| Formula | Symmetry | Case | Method | Result |
|---|---|---|---|---|
| HgCdTe<sub>2</sub> | P3m1 | (11-20) slab, 9.2 Å slab | HSE03 | ionization energy 5.58 eV |
| CuBaK<sub>2</sub>N<sub>6</sub>O<sub>12</sub> | Fmmm | - | PBEsol | calculated widest gap near the Fermi level 0.615 eV; calculated gap between filled and empty levels 0.615 eV |
| InHfMg<sub>2</sub> | P4/mmm | - | r2SCAN | density of states within about 0.4 eV of the Fermi level 0.415 states/eV per atom |
| tetradymite-type Sb<sub>2</sub>SeTe<sub>2</sub> | - | iron atom occupying an antimony lattice site, site fraction 1/14 | HSEsol | net spin moment of the cell 5 μB; largest spin moment on one atom 3.566 μB |
| Al<sub>3</sub>Ga<sub>2</sub>Zn<sub>2</sub> | C2/m | (100) slab, 17.1 Å slab | r2SCAN+SOC | surface energy 0.78 J/m² |
| Ga<sub>2</sub>CuTe<sub>4</sub> | - | slab cut parallel to the (101) plane, ≈10-Å-thick layer with the outermost Te substituted by Se, indices in the ordered crystal's lattice basis | PBEsol | density of states within about 0.2 eV of the Fermi level 0.575 states/eV per atom |
| Ga<sub>3</sub>Rh<sub>3</sub>Fe<sub>3</sub>Ti<sub>2</sub>Hf | Imm2 | - | r2SCAN | volume 13.5 Å³ per atom |
| Ni<sub>7</sub>Ge<sub>2</sub>Si | I4/mmm | (100) slab, 7.2 Å slab | HISS | work function 4.64 eV |
| Cr<sub>23</sub>C<sub>6</sub> | Fm-3m | vanadium atom occupying a chromium lattice site (12-fold site), site fraction 1/23 | MS0 | density of states within about 0.4 eV of the Fermi level 0.718 states/eV per atom |
| La3Sb2S | P-3m1 | - | PBEsol | density of states within about 0.2 eV of the Fermi level 0.370 states/eV per atom |
| cotunnite HfO2 | Pnma | (010) surface, 8.2 Å film | HSE06 | mean distance to the nearest neighbour 2.065 Å; distance between the film's outermost nuclei 8.126 Å; shortest distance between two atoms 1.975 Å |
| Te2As2Se | - | neutral Te-on-Se antisite in a sheet, 60-atom cell, from the pure elements | LDA | formation energy 0.45 eV |